DFT results

With transition-state theory on ωB97M-V//r2SCAN+rVV10, we obtain for 1-hexene adsorbed on methylated a-SiO$_2$ (SiOCH model) with 2.8 Si-CH$_3$ and 1.4 OH per nm² (at a gas pressure of 10 Pa, in a 1.45 nm² simulation cell) (remark: not checked against measurements; one patch of a glass that a learned potential made; the slab may have a lower form) a log10 of the fractional coverage of physisorbed or chemisorbed intact molecules in equilibrium with the gas at 250 °C, not counting reactions of -7.0.
Calculations on Ir_2 cluster on the clean TiN(100) surface (not reacted with the substrate) with RPBE (remark: the same calculation in r2SCAN+rVV10 missed its lab check) yield an energy of the heaped or upright form less the flat-lying form of 0.67 eV.
Calculations on N trapped at a vacancy in cubic Nb (Im$\bar{3}$m, No. 229) (equilibrated vacancies, P_NH$_3$ = P_H$_2$ = 1 bar, provided no compound phase forms) with PBEsol on rescaled r2SCAN geometries (remark: not checked against measurements; beyond the dilute limit, so only a formal value) yield a base-10 logarithm of the solid solubility of nitrogen at 800 °C in atoms per matrix atom of -0.7.
Calculations on thermal ALD of CoSi on Co/Si-terminated CoSi(100) using Co$_2$(CO)$_8$, SiHCl$_3$ and H$_2$ in sequence (doses: 10 Pa for 2 s then 100 Pa for 10 s then 100 Pa for 10 s, with 5 s purges) with a mean-field microkinetic model on rev-vdW-DF2 (worse than guessing on published processes) (remark: this model missed its lab check; growth from the precursor alone may be false; the model has no sink for the precursor's carbon, so any that stays limits growth; unlimited, CVD-like growth from an endless supply of gas, with solid C favoured) yield a net areal density of Co atoms added per cycle at 200 °C of 7.5 atoms/nm² and a net areal density of Si atoms added per cycle at 200 °C of 6.6 atoms/nm².
With r2SCAN+rVV10//rev-vdW-DF2, we obtain for the surface reaction CH$_2$C(ads) + O(ads) → CHC(ads) + OH(ads) on Cu(111) (remark: not checked against measurements) a reaction energy for separately adsorbed reactants and products of -0.42 eV.
Calculations on the dissociation step SiCl$_3$CH$_3$(a) → CH$_3$(a) + SiCl$_3$(a) on the Si-terminated (10$\bar{1}$1) slab of hexagonal MoSi$_2$ with harmonic transition-state theory on rev-vdW-DF2 (remark: this method missed its lab check on barriers) yield a log₁₀ of the forward rate constant k$_f$ (s⁻¹) at 200 °C of -9.2, a log₁₀ of the forward rate constant k$_f$ (s⁻¹) at 300 °C of -5.2, a log₁₀ of the forward rate constant k$_f$ (s⁻¹) at 400 °C of -2.5, a lg(k$_{rev}$/s⁻¹) at 300 °C, site-normalised, unit coverages of -7.0 and a log10 of the probability of reaction per surface impingement from the gas at 300 °C of -17.6.
With a mean-field microkinetic model on rev-vdW-DF2 (worse than guessing on published processes), we obtain for thermal ALD of NiSi2 on Si-terminated NiSi2(111) from NiCp(NO), then SiHCl3, then H2 (doses: 10 Pa for 2 s then 100 Pa for 10 s then 100 Pa for 10 s, with 5 s purges) (remark: this model missed its lab check; growth from the precursor alone may be false; the model has no sink for the precursor's carbon, so any that stays limits growth; some by-products' volatility is assumed; saturation is unsure, as dense layers rebuild the surface; no growth of NiSi2, with solid Si3N4 favoured; that may be false, as this functional puts deposition too far uphill) a net areal density of Ni atoms added per cycle at 100 °C of 0.00 atoms/nm² and a net areal density of Si atoms added per cycle at 100 °C of 0.00 atoms/nm².
With PBE0-D3(BJ)//ωB97X-D3(BJ), we obtain for the gas-phase dissociative ionization e⁻ + TaOCl → TaCl⁺ + O + 2 e⁻ (remark: not checked against measurements; a ground state's spin is unsure; lacks the spin-orbit correction) a thermochemical threshold at 0 K of 15.13 eV.